r2SCAN meta-GGA predicts that Ca4IrO6 (space group R-3c) has a flatness of the equilibrium shape of 1 and a mean surface energy of the equilibrium shape of 1.13 J/m².
HSE06 hybrid DFT gives Cu16Ge6NiZn (space group Pm) a computed band gap of 0.00 eV.
r2SCAN meta-GGA predicts that olivine Cd2GeO4 has a density of 6.23 g/cm³, an energy above competing phases of -33 meV/atom and a cohesive energy of 4.02 eV/atom. Measurements on Cd2GeO4 (Pnma) find a density of 6.4 g/cm³ (olivine, direct density measurement).
the study of doping limits (r2SCAN+rVV10, against HSE06's band edges) predicts that orthorhombic SiP2 (space group Pnma) has a p-type doping limit above the valence-band top of 0.28 eV, a n-type doping limit below the conduction-band bottom of -0.65 eV and a lower doping limit of -0.65 eV.
r2SCAN+rVV10 predicts that the (312) surface of Tl4SeCl2 (space group I-42d) has a surface energy of 0.32 J/m².
HSE06 hybrid DFT predicts that O32Ti13W2 (space group C2) has a computed band gap of 2.44 eV.
r2SCAN meta-GGA predicts that the (01-12) surface of Sr3Sc4O9 (space group R3) has a surface energy of 1.04 J/m².
r2SCANh predicts that Ca23O48PoW7Zr (space group P-1) has a volume of 12.9 Å³ per atom.
r2SCAN+rVV10 gives a (010)-oriented BaBi2Rh2 surface (space group P2_1/m) a work function of 3.69 eV.
DFT (PBEsol) predicts that OZn (space group Pm-3n) has a net magnetic moment of 0.00 μB per atom. When OZn (P63mc) is measured, the saturation moment per atom is 0.0045 μB (298 K, defect-induced, 480 nm sputtered oxygen-tuned film; thicker films diamagnetic, SQUID magnetometry).
r2SCAN meta-GGA predicts that a (001)-oriented Ba2HfNb2O10Rb2 surface (space group Cmcm) has an ionization potential of 3.80 eV.
r2SCAN meta-GGA predicts that CaGdTl2 (space group Fm-3m) has a net magnetic moment of 0.00 μB per atom.
r2SCAN meta-GGA predicts that NiPt4Cu (space group P3m1) has a largest atomic moment of 1.10 μB, a magnetisation of 0.21 T, a size of the spin polarisation at Fermi level of 16 % and a lead of parallel spins over the best other order of 5 meV per magnetic atom.
r2SCAN meta-GGA gives GeHf3Se7 (space group P-3) a bulk modulus of 34 GPa.
r2SCANh gives O47PtSb32 (space group P1) a volume of 17.3 Å³ per atom.
PBE0 gives AlSbO4 (space group P21/c) a computed least direct gap of 4.69 eV, a density of 5.76 g/cm³ and an energy above competing phases of 10 meV/atom.
r2SCAN meta-GGA gives Ag3Al2Mg6Te12Zn (space group I-42m) a formation energy of -0.69 eV per atom.
HSE06 hybrid DFT predicts that Lu3Mg2GaGe2O12 (space group P1) has a computed least direct gap of 5.70 eV.
r2SCAN meta-GGA predicts that Li2NiSb2Zn (space group Pna2_1) has a formation energy of -0.37 eV per atom.
r2SCAN+rVV10 gives pyrite-type CdSe2 a density of 6.13 g/cm³, an energy above competing phases of 21 meV/atom and a cohesive energy of 2.70 eV/atom.
the study of adsorption in HSE06+D4 (starting from r2SCAN's structures) predicts that the (001) surface of Zr32BC24N7 (space group P4/mmm) has an adsorption energy of H by HSE06+D4 of -0.64 eV, an adsorption energy of N by HSE06+D4 of -1.09 eV and an adsorption energy of H less that of N by HSE06+D4 of 0.45 eV.
r2SCAN meta-GGA predicts that GeScV (space group P-62m) (ISPIN = 1) has a volume of 17.3 Å³ per atom.
r2SCAN+rVV10 predicts that K4S3SeSi (space group P-43n) has a formation energy of -1.36 eV per atom.
r2SCAN meta-GGA gives N13Nb12 (space group I-4m2) a density of 8.03 g/cm³, an energy above competing phases of 34 meV/atom, a cohesive energy of 6.86 eV/atom and a states at Fermi level of 0.19 per eV per atom.